amorphous In-Ga oxide (In:Ga = 1:1), O atom (bonded to 1 In and 2 Ga; 3.16 Å from the defect) at an O vacancy (charge +2; the missing O was bonded to 1 In and 2 Ga; nearest metals Ga at 1.9 Å, In at 2.5 Å, Ga at 2.7 Å, In at 3.4 Å and Ga at 3.5 Å) | HSE06 on r2SCAN geometries (remark: such values missed their lab check; a learned potential made the glass; includes a lasting rearrangement of the glass) | ¹⁷O quadrupolar coupling constant C_Q: 4.45 MHz
gas-phase dissociative ionization e⁻ + NbO(OMe)2 → NbO(OMe)⁺ + OCH3 + 2 e⁻ | PBE0-D3(BJ)//ωB97X-D3(BJ) (remark: not checked against measurements) | minimum energy thermochemically required for the reaction at 0 K: 11.68 eV
gas-phase reaction PH2(vinyl) → PH2 + vinyl | a collision-limit estimate on r2SCAN-D4//PBE0-D3(BJ) (remark: not checked against measurements) | common logarithm of an upper bound on the high-pressure-limit rate constant in s⁻¹ at 200 °C: -15.8 | common logarithm of an upper bound on the high-pressure-limit rate constant in s⁻¹ at 300 °C: -9.8 | common logarithm of an upper bound on the high-pressure-limit rate constant in s⁻¹ at 400 °C: -5.6
hydroxylated α-cristobalite SiO₂(101) with 4.9 single silanols per nm², reaction O-AlMe2* + N2H4 → O-AlMe(NHNH2)* + CH4 (co-reactant's ligand exchange; following O-H* + AlMe3 → O-AlMe2* + CH4; the grafted Al is bonded to one O and one OH of the surface), 1.63 nm² surface cell | transition-state theory on ωB97M-V//r2SCAN+rVV10 (remark: r2SCAN+rVV10 missed its lab check on barriers) | base-10 logarithm of the rate constant (s⁻¹) at 100 °C, with the adsorbed state as the initial state: -1.0 | base-10 logarithm of the rate constant (s⁻¹) at 200 °C, with the adsorbed state as the initial state: 1.7 | base-10 logarithm of the rate constant (s⁻¹) at 300 °C, with the adsorbed state as the initial state: 3.5 | base-10 logarithm of the rate constant (s⁻¹) at 400 °C, with the adsorbed state as the initial state: 4.7
gas-phase reaction Sb(OtBu)3 → Sb(OH)(OtBu)2 + Me2C=CH2 | r2SCAN-D4//PBE0-D3(BJ) (remark: not checked against measurements) | enthalpy of reaction at 298 K: 60.8 kJ mol⁻¹
aqueous conversion of [Au(H₂O)₂]⁺ and NH₃ into [Au(NH₃)(H₂O)]⁺ and H₂O | ωB97M-V/C-PCM//B3LYP-D4 with no outer waters (remark: the same calculation in ωB97M-V/SMD missed its lab check) | log K for binding at 25 °C: 15.9
the gas-phase dissociative electron attachment e⁻ + AlMe2(OPh) → AlMe2 + OPh⁻ | PBE0-D3(BJ)//ωB97X-D3(BJ) (remark: not checked against measurements) | minimum energy thermochemically required for the reaction at 0 K: 1.98 eV
substitutional N on the O site in amorphous In-Ga-O (In:Ga = 1:5), O site, d(Ga–O) = 1.83, 1.95, 1.95 Å in the defect-free cell, E_F = E_CBM, chemical potentials from ½N₂ and ½O₂ | r2SCAN (remark: a learned potential made the glass; not checked against measurements, and a related check on crystals missed; one site in one model) | formation energy in charge state +1: 5.40 eV | formation energy in charge state -1: 4.31 eV